Calculated properties

Compound & Symmetry & System & Method & Remark & Smallest-magnitude principal value of the ²⁷Al hyperfine tensor [MHz] & ²⁷Al principal hyperfine constant A$_{ii}$ (middle in magnitude) [MHz] & Largest-magnitude principal component of A(²⁷Al) [MHz] \\
\hline
wurtzite AlN & P63mc & C on N's site next to Hf on Al's site, charge +1, spin 1/2, about C3v symmetry, nucleus: Al with 3 N at 1.87 to 1.89 Å and 1 C at 1.97 Å, 1.97 Å from the atom with the most spin, mean of 3 alike & HSE06 hybrid DFT & the isotropic part lacks core polarization & -19.9 & -24.9 & -25.9 \\
alpha-Al$_{2}$O$_{3}$ & R$\bar{3}$c, No. 167 & nearest-neighbor Ca$_{Al}$–V$_{O}$ pair, charge +2, spin 1/2, about C1 symmetry, nucleus: Al with 6 O at 1.83 to 1.97 Å, 1.89 Å from the atom with the most spin & HSE06 hybrid DFT & the isotropic part lacks core polarization & -20.4 & -23.2 & -23.9 \\
4H-SiC & - & nearest-neighbor Al$_{Si}$–Al$_{Si}$ pair, 4H polytype, charge 0, spin 1, on the quasi-cubic site of Si and the quasi-cubic site of Si, about Cs symmetry, nucleus: Al with 4 C at 1.96 to 2.00 Å, part of the defect, 1.99 Å from the atom with the most spin, mean of 2 alike & HSE06 hybrid DFT & the ground state is unsure; probably depends on the cell's size; the isotropic part lacks core polarization & -15.3 & -24.0 & -27.2 \\